Crystal	Space group	Case	Method	Remark	Result
am-InGaZnO4	-	In atom (bonded to 5 O; to 6 O without the defect; 2.46 Å from the defect) at an O vacancy (charge +2; the missing O was bonded to 2 In and 1 Ga; nearest metals Ga at 2.4 Å, In at 2.5 Å, In at 2.5 Å, Ga at 3.0 Å and Zn at 3.1 Å)	LAK on r²SCAN geometries	such values missed their lab check, which had only other elements; a learned potential made the glass	quadrupole coupling C_Q of ¹¹⁵In 328 MHz
clean Ru(0001) surface	-	C atom (bonded to 3 H and C; one of 4 alike) of intact adsorbed Hf(NEtMe)4, coverage = 0.63/nm2	r²SCAN ΔSCF on r²SCAN+rVV10 geometries	not checked against measurements	core-level C 1s binding-energy shift (relative to C bonded to 3 H and C in gaseous Hf(NEtMe)4, after adding the adsorbate-free surface's work function) -0.35 eV; initial-state part of the C 1s shift (relative to C bonded to 3 H and C in gaseous Hf(NEtMe)4, after adding the adsorbate-free surface's work function) 1.89 eV; final-state (screening) part of the C 1s shift (relative to C bonded to 3 H and C in gaseous Hf(NEtMe)4, after adding the adsorbate-free surface's work function) -2.24 eV
bare C54-phase TiSi2(001)	-	intact adsorbed CO, coverage = 0.64/nm2	r²SCAN on r²SCAN+rVV10 geometries	the thin slab distorts; the surface is metastable, as it has a lower form	work function with the adsorbate 4.05 eV
gas-phase reaction AlMe(NH2)2 → Al(NH2)2 + Me	-	-	a collision-limit estimate on r²SCAN-D4//PBE0-D3(BJ)	not checked against measurements	log10 of an upper bound on the high-pressure rate constant in s⁻¹ (200 °C) -18.2; log10 of an upper bound on the high-pressure rate constant in s⁻¹ (300 °C) -11.8; log10 of an upper bound on the high-pressure rate constant in s⁻¹ (400 °C) -7.4
elementary step SiHOH* + * → OH* + SiH* on tetragonal MoSi2(112) with Si termination	-	-	harmonic transition-state theory on optB88-vdW//rev-vdW-DF2	the same calculation in rev-vdW-DF2 missed its lab check on barriers	log10 of the forward rate constant in s⁻¹ (200 °C) 8.3; log10 of the forward rate constant in s⁻¹ (300 °C) 9.0; log10 of the forward rate constant in s⁻¹ (400 °C) 9.6
hydroxylated (0001) surface of α-quartz SiO2 with 9.7 geminal Si-OH groups per nm²	-	etch step (*O)2SiF2 + PF3(g) → (*O)SiF3 + *OPF2 (PF3 breaking the Si-O back bond), simulation box with 1.44 nm² in-plane area	r²SCAN+rVV10	-	change in the cell's outward dipole (with the products adsorbed, from the surface before the step) -0.07 e Å
amorphous In-Zn oxide (In:Zn = 2:1)	-	In atom (bonded to 5 O; 3.84 Å from the defect) at an O vacancy holding one H (charge -1; as H on metal; the missing O was bonded to 3 In and 1 Zn; nearest metals In at 1.8 Å, In at 2.0 Å, Zn at 2.1 Å, In at 3.2 Å and In at 3.4 Å)	DFT-r2SCAN	not checked against measurements; a learned potential made the glass; it may ionize in a larger cell; metals trap two of the electrons, and in HSE06 such forms are almost never as stable as charge +1; includes a lasting rearrangement of the glass; without the cell's charged background, about 0.2 eV higher per unit of positive charge; with the core hole its sign may differ	initial-state In 1s binding-energy shift (relative to its element's mean in the defect-free film) 0.01 eV; initial-state In 1s binding-energy shift (relative to the same atom without the defect) -0.02 eV
amorphous In-Ga-Zn oxide (In:Ga:Zn = 4:1:1)	-	Ga atom (bonded to 5 O; 3.87 Å from the defect) at an O vacancy holding one H (charge -1; as H on metal; the missing O was bonded to 3 In and 1 Ga; nearest metals In at 1.6 Å, In at 1.7 Å, In at 2.5 Å, In at 3.3 Å and In at 3.4 Å)	LAK on r²SCAN geometries	such values missed their lab check; a learned potential made the glass; it may ionize in a larger cell; metals trap two of the electrons, and in HSE06 such forms are almost never as stable as charge +1	quadrupole coupling C_Q of ⁷¹Ga 14.5 MHz
thermal ALD of NiAl on Al/Ni-terminated NiAl(110) from Ni(CH2CHCH2)Cp, then Al(CH3)3, then H2	-	doses: 10 Pa for 2 s then 100 Pa for 10 s then 100 Pa for 10 s, with 5 s purges	a mean-field microkinetic model on rev-vdW-DF2 (worse than guessing on published processes)	this model missed its lab check; the model has no sink for the precursor's carbon, so any that stays limits growth; self-limited growth, off the film's composition, with solid C favoured	net Al growth per cycle (300 °C) 4.0 atoms/nm²; net Ni growth per cycle (300 °C) 0.33 atoms/nm²; net Al growth per cycle (400 °C) 6.7 atoms/nm²; net Ni growth per cycle (400 °C) 0.33 atoms/nm²
elementary step CHC(CF3)O* + * → CC(CF3)O* + H* on Ir(111)	-	-	harmonic transition-state theory on r²SCAN+rVV10//rev-vdW-DF2	the same calculation in rev-vdW-DF2 missed its lab check on barriers	log10 of the forward rate constant in s⁻¹ (200 °C) 9.4; log10 of the forward rate constant in s⁻¹ (300 °C) 10.1; log10 of the forward rate constant in s⁻¹ (400 °C) 10.6; log10 of the backward rate constant in s⁻¹ (300 °C, per site at unit coverages) 8.6
amorphous gallium zinc oxide with an atomic Ga:Zn ratio of 1:2	-	O atom (bonded to 1 Ga and 3 Zn at 1.84 to 2.20 Å), non-defective cell, melt-quench realization 1	DFT-r2SCAN	such values missed their lab check; a learned potential made the glass; the sign means little, as η is near 1	quadrupole coupling C_Q of ¹⁷O -3.37 MHz; field-gradient asymmetry η 1
the reaction SiH2Cl* → SiH2* + Cl* on Si-terminated MnP-type RhSi(011) (axes b < a < c)	-	-	r²SCAN+rVV10//rev-vdW-DF2	the same calculation in rev-vdW-DF2 missed its lab check	activation barrier from the adsorbed reactant 0.12 eV
amorphous HfO2 film surface with an areal OH density of 6.7/nm²	-	reaction Hf(NMe2)4 → HfC8H24N4(H)* (in which the surface's O-H bond parts, with what it took from the surface in brackets; Hf(NMe2)4 = tetrakis(dimethylamido)hafnium) at a full inhibitor layer of hexamethyldisilazane (bound by SiMe3(NHSiMe3) + H* → SiC3H9* + SiC3H11N; 2.5 per nm²), 1.19 nm² surface unit cell, gas-phase pressure of 10 Pa	transition-state theory on rev-vdW-DF2//r²SCAN+rVV10	not checked against measurements; a product has no bond to the surface, and might desorb; one patch of a glass that a learned potential made; the product can fall back, so it assumes a further step that takes 1 s; with estimated vibrations	log10 of the net rate per site in s⁻¹, ignoring competing reactions (150 °C) -17.0; log10 of the net rate per site in s⁻¹, ignoring competing reactions (250 °C) -17.7; log10 of the net rate per site in s⁻¹, ignoring competing reactions (350 °C) -18.2
an O vacancy with added F near the interface of amorphous Al2O3 on amorphous InGaZnO4	-	2.0 Å into the amorphous Al2O3 from interface 1	DFT-r2SCAN	one site in one model; shallow levels aren't counted	stable charge across the gap of amorphous InGaZnO4 1 e
barium palladium germanide BaPdGe3	I4mm, No. 107	structure optimized with r2SCAN	DFT-r2SCAN	-	ballistic conductance per area (across the (001) plane) 0.360 ×10¹⁵ S/m²; ballistic conductance per area (across the (100) plane) 0.497 ×10¹⁵ S/m²; ballistic conductance per area (across the (110) plane) 0.495 ×10¹⁵ S/m²; ballistic conductance per area (across the (101) plane) 0.485 ×10¹⁵ S/m²; ballistic conductance per area (across the (111) plane) 0.488 ×10¹⁵ S/m²
Ta(NMe2)5 adsorbed on bare AlN(10-10)	-	coverage 0.59 per nm², reacted: split into TaC8H24N4 (on Al and N) and C2H6N (on Al), 1 Ta-N bond opened	r²SCAN+rVV10	not checked against measurements; other products may be lower	reactive adsorption energy from the gas (negative if exothermic) -5.15 eV
titanium-doped Hf0.5Zr0.5O2 in the polar Pca2_1 phase, Ti on 6.25% of cation sites	-	ε = 0% (biaxial), (111) film, Hf15Zr15Ti2O64 SQS supercell, uniform P reversal along the tetragonal-mediated path	r²SCAN+rVV10	-	volume per cation site (at the transition state) 33.51 Å³; calculated band gap (at the transition state) 3.60 eV
the reaction Al(N(CH3)2)2(EtCp)* → Al(N(CH3)2)2* + (EtCp)* on Al/Ir-terminated IrAl(110)	-	-	harmonic transition-state theory on optB88-vdW//rev-vdW-DF2	the same calculation in rev-vdW-DF2 missed its lab check on barriers	log10 of the forward rate constant in s⁻¹ (200 °C) 7.5; log10 of the forward rate constant in s⁻¹ (300 °C) 8.6; log10 of the forward rate constant in s⁻¹ (400 °C) 9.4; log10 of the backward rate constant in s⁻¹ (300 °C, per site at unit coverages) 1.5; log10 of the reaction probability per collision from the gas (300 °C) 0.0
one Cl2 molecule on a freestanding h-BN monolayer with one hydrogen-passivated nanopore (a six-atom hexagon removed, 6 rim atoms, one H per rim atom)	-	at the equilibrium physisorption geometry	r²SCAN+rVV10	the molecule can also react with the sheet	calculated gap between the filled and empty levels at Γ (in a periodic sheet of 72 atoms) 2.56 eV
titanium nitride	Fm-3m, No. 225	Ru diffusion via vacancies, N-site species + V_N pair, chemical-potential range cut off by elemental precipitation or spontaneous vacancies, stability against other compounds not imposed	DFT-r2SCAN	this method missed its lab check; diffusion in real samples may be far faster	activation energy of diffusion with equilibrium vacancies (Ti-rich) 2.75 eV; activation energy of diffusion with equilibrium vacancies (N-rich) 4.96 eV
sandwich of non-crystalline Al2O3 between TiN(001) slabs (oxygen content raised by 5.2 atoms per nm²)	-	O atom (bonded to 2 Al at 1.78 to 1.80 Å and 1 Ti at 2.03 Å; 3.0 Å from the defect's centre; 2.1 Å into the amorphous Al2O3 from the electrode's outer plane) at an N vacancy (in the electrode's outer plane) in a stack	DFT-r2SCAN	one small model of the interface; the stack has a lower, rebuilt form; includes a wider rearrangement of the stack; atoms move off their sites	Bader charge of O (ground state) -1.60 e; gain of electrons on the atom with a core hole (in the bands within about 1 eV of the Fermi level) 0.00
the aqueous cleavage of the Si-Si bond of SiH2(OH)-SiH2SiH3 (a cluster model of silicon) by F⁻	-	3 further explicit waters, etchant at 1 mol/L, associative path	DLPNO-CCSD(T)/CBS//B3LYP-D4 plus ωB97M-V/SMD solvation	this method missed its lab check	Gibbs energy barrier at 25 °C (largest rise from the reactants or any minimum reached first) 53.5 kJ/mol; log10 of the Eyring rate per bond in s⁻¹ (25 °C, 1 mol/L of etchant) 3.4
amorphous In-Ga-Zn-O (In:Ga:Zn = 1:2:1)	-	O atom (bonded to 2 In and 2 Ga at 1.87 to 2.48 Å), non-defective cell, melt-quench realization 1	DFT-r2SCAN	such values missed their lab check; a learned potential made the glass	quadrupole coupling C_Q of ¹⁷O 2.70 MHz; field-gradient asymmetry η 0.57
amorphous In-Ga-Zn-O (In:Ga:Zn = 3:1:1)	-	In atom (with a share of the trapped electrons; neighbours O at 2.16, 2.19, 2.29 and 2.33 Å; nearest metal In at 2.81 Å; 3.61 Å from the defect) at interstitial H (charge -1; as a hydroxyl; nearest metals In at 2.5 Å, Zn at 2.7 Å, In at 2.7 Å, In at 2.8 Å and In at 3.1 Å)	DFT-r2SCAN	a learned potential made the glass; it may ionize in a larger cell; metals trap two of the electrons, and in HSE06 such forms are almost never as stable as charge +1; includes a lasting rearrangement of the glass	gain of s electrons in the atom's sphere (relative to the same atom without the defect) 0.14